First-principles data

The reaction Si2H6(g) → Si2H5* + H* (dissociative adsorption) at the two atoms of one dimer (bare Si and bare Si) on clean Si(001)-2×1, strained by +3.0% in its plane (2.51 nm² cell) was studied in transition-state theory on rev-vdW-DF2//r2SCAN+rVV10 (remark: r2SCAN+rVV10 missed its lab check on barriers), where its log10 of the rate of crossing the barrier in s⁻¹ (from the gas at 1 Torr, per free site, 400 °C) equals 3.9, its log10 of the rate of crossing the barrier in s⁻¹ (from the gas at 1 Torr, per free site, 600 °C) equals 3.4, its log10 of the rate of crossing the barrier in s⁻¹ (from the gas at 1 Torr, per free site, 800 °C) equals 3.1, its log10 of the rate of crossing the barrier in s⁻¹ (from the gas at 1 Torr, per free site, 1000 °C) equals 2.9, its log10 of the rate constant of crossing the barrier in s⁻¹ (from the adsorbed state, 400 °C) equals 10.5 and its log10 of the rate constant of crossing the barrier in s⁻¹ (from the adsorbed state, 600 °C) equals 10.8.
Within transition-state theory on rev-vdW-DF2//r2SCAN+rVV10, the reaction O-Hf(C5H5)(NMe2)2* + HCOOH → O-Hf(C5H5)(NMe2)(O2CH)* + HNMe2 (co-reactant's ligand exchange; following O-H* + HfCp(NMe2)3 → O-Hf(C5H5)(NMe2)2* + HNMe2; the grafted Hf is bonded to one O of the surface) on α-cristobalite SiO2(101) surface with a single-silanol density of 4.9 nm⁻² (surface cell area 1.63 nm²) (remark: r2SCAN+rVV10 missed its lab check on barriers) is found to have a log10 of the rate of crossing the barrier in s⁻¹ (from the gas at 1 Torr, per free site, 100 °C) of 4.5, a log10 of the rate of crossing the barrier in s⁻¹ (from the gas at 1 Torr, per free site, 200 °C) of 3.7, a log10 of the rate of crossing the barrier in s⁻¹ (from the gas at 1 Torr, per free site, 300 °C) of 3.3, a log10 of the rate of crossing the barrier in s⁻¹ (from the gas at 1 Torr, per free site, 400 °C) of 3.0, a log10 of the rate constant of crossing the barrier in s⁻¹ (from the adsorbed state, 100 °C) of 11.3 and a log10 of the rate constant of crossing the barrier in s⁻¹ (from the adsorbed state, 200 °C) of 11.4.